r2SCAN+rVV10 gives Cmcm NiB(110) on Pnma YScO3(001) a shortest nearest-neighbour distance across the interface of 1.88 angstrom and a dipole-induced potential shift at the interface of 0.05 eV.
r2SCAN+rVV10 predicts that V(110) on top of PbF<sub>2</sub>(111) has an equilibrium interfacial distance d<sub>0</sub> of 1.29 angstrom.
r2SCAN with HSE06 band edges gives a TaB/Ge(110) Schottky junction (remark: this method failed its lab check) an E<sub>c</sub> − E<sub>F</sub> at the interface of 0.36 eV and an E<sub>F</sub> − E<sub>v</sub> at the interface of 0.29 eV.
r2SCAN+rVV10 with HSE06 band edges predicts that I41/a BaWO4(001) on Pnma CaZrO3(010) has a ΔE<sub>v</sub> (BaWO<sub>4</sub> relative to CaZrO<sub>3</sub>) of -1.17 eV and a ΔE<sub>c</sub> (BaWO<sub>4</sub> relative to CaZrO<sub>3</sub>) of -0.58 eV.
dielectric-dependent PBE0 gives amorphous Ta0.8Sc0.2O2.3 on 4H-SiC (remark: a learned potential made the glass) a calculated forbidden gap width of the dielectric of 5.717 eV.
r2SCAN+rVV10 predicts that VRh<sub>3</sub>(111)/CoB(001) has an interface separation energy of 4.55 J/m^2, a shortest nearest-neighbour distance across the interface of 2.06 angstrom and a ΔΦ (VRh<sub>3</sub> relative to CoB) of 0.39 eV.
DFT (r2SCAN) gives Cl as an interstitial at the interface of TiC(111) on 4H-SiC(0001) (0.76×10¹⁴ per cm²) (remark: an idealized interface; this method failed its lab check on Si and Ge) an interface segregation energy relative to bulk 4H-SiC of -5.44 eV, a segregation energy from bulk TiC of 1.28 eV and a change in n-type Schottky barrier height (doped − undoped) of 0.01 eV.
r2SCAN+rVV10 predicts that I41/amd YSi2(001) on P4/mmm FePt(001) has an interface separation energy of 4.71 J/m^2, a shortest nearest-neighbour distance across the interface of 2.37 angstrom and a ΔΦ (YSi<sub>2</sub> relative to FePt) of 0.00 eV.
r2SCAN+rVV10 with dielectric-dependent hybrid r2SCAN band edges predicts that an AgGaSe<sub>2</sub>(103)/AgGaS<sub>2</sub>(103) stack (remark: not checked against measurements) has a ΔE<sub>v</sub> (AgGaSe<sub>2</sub> relative to AgGaS<sub>2</sub>) of 0.54 eV and a ΔE<sub>c</sub> (AgGaSe<sub>2</sub> relative to AgGaS<sub>2</sub>) of -0.50 eV.
r2SCAN+rVV10 predicts that NbAu<sub>2</sub>(11-20)/SrRuO<sub>3</sub>(100) has an interface separation energy of 2.81 J/m^2, a shortest nearest-neighbour distance across the interface of 1.92 angstrom and a ΔΦ (NbAu<sub>2</sub> relative to SrRuO<sub>3</sub>) of 1.92 eV.
r2SCAN+rVV10 predicts that Ti(0001)/MoSi<sub>2</sub>(110) has an interface separation energy of 4.69 J/m^2, a shortest nearest-neighbour distance across the interface of 2.44 angstrom and a ΔΦ (Ti relative to MoSi<sub>2</sub>) of 0.47 eV.
r2SCAN with HSE06 band edges predicts that a Nb<sub>3</sub>Au/F-terminated diamond(110) Schottky junction (remark: this method failed its lab check) has an E<sub>c</sub> − E<sub>F</sub> at the interface of 0.33 eV and an E<sub>F</sub> − E<sub>v</sub> at the interface of 4.97 eV.